Within r2SCAN molecular dynamics, a primary O recoil in HfO2 (monoclinic baddeleyite structure, axes a < b < c, β = 99°, bonded to 4 Hf, 192-atom cell at 0 K, kicked about 3° off [001], 50° from pointing at a bonded neighbour, on a line that passes 0.2 Å from the O atom 2.6 Å ahead, one trajectory after a recoil of 20.6 eV) is found to have a number of vacant Hf sites left of 0.00, a number of vacant O sites left of 1, a number of atoms left out of place (interstitial, shifted or on another element's site) of 1, a number of atoms that took a like atom's site of 2 and a final distance of the struck atom from its site of 2.5 Å.